Simulation summary

[vdW-DF3-opt2] FeAlSi2 [Cmcm, no. 63], ε = +4.5% along [001], all other strain components zero: D(E) averaged from about 0.2 eV below to about 0.2 eV above E_F = 0.387 states/eV per atom
[HSE06 hybrid DFT] BaCe4Y4 [I4/mmm]: theoretical VBM–CBM gap = 0.00 eV
[LC-ωPBE] BiPO4 (bismuth orthophosphate) [I41/amd, no. 141]: theoretical VBM–CBM gap = 11.12 eV; vs experimental value: BiPO4 (phase not stated): band gap 3.85 eV
[r²SCAN+D4] C5H5FAtN [P21/m, no. 11] (remark: without LO-TO splitting): maximum zone-center phonon frequency (no LO-TO splitting) = 3242 cm^-1
[r²SCAN+D3(BJ)] C2H4O2SSe [Pc, no. 7], P = 3 GPa: largest O–ligand distance in the first coordination shell = 1.447 Å, relative volume variation = -11.80 %
[SevenNet-0 (machine-learned potential)] In3Ga2N3Sb2 [Imm2]: heat of formation = 0.01 eV/atom
[HSEsol] Hf2NbB6 [P6/mmm, no. 191]: theoretical VBM–CBM gap = 0.00 eV
[revTPSS] HfTiFe3Sb2 [R3m] (remark: doubtful): electron effective mass m* = 2.61 mₑ
[BEEF-vdW] InCr4NiSe8 [F-43m, no. 216], ε = +2.25% along [001], all other strain components zero: magnetization M = 0.92 μ_B/atom
[SevenNet-0 (machine-learned potential)] CuMg3O4 [R-3m]: heat of formation = -2.13 eV/atom
[r2SCAN meta-GGA] Mg6RhPt5 [Cmmm, no. 65], ε = -4.5% along [010], all other strain components zero: D(E) averaged from about 0.4 eV below to about 0.4 eV above E_F = 0.223 states/eV per atom, strain energy = 24.12 meV atom⁻¹, uniaxial normal stress (compression negative) = -11.68 GPa
[vdW-DF] ZrTe3 [Cmcm], at 4.5 GPa: theoretical VBM–CBM gap = 0.00 eV; vs experimental value: ZrTe3 (monoclinic, P21/m) at ambient pressure: band gap 0 eV (a metal, no gap)
[PBEsol+SOC] L12 Ni3In, +1.8% shear deformation between [110] and [001]: D(E) averaged from about 0.2 eV below to about 0.2 eV above E_F = 1.048 states/eV per atom, largest atomic spin magnetic moment = 0.249 μ_B, magnitude of the largest atomic orbital magnetic moment = 0.021 μ_B
[GGA-PBEsol] MgHfZnCd [Cm, no. 8]: D(E) averaged from about 0.4 eV below to about 0.4 eV above E_F = 0.411 states/eV per atom, energy relative to the Pmmm ordering = -12.55 meV atom⁻¹
[rev-vdW-DF2] SOI2 [P21/m, no. 11], same cell size and shape as SOBr2: directionally averaged hole effective mass (harmonic mean) = 0.435 mₑ
[HSE06 hybrid DFT] Y3Co2In4 [P-6]: average volume per atom = 21.4 Å³/atom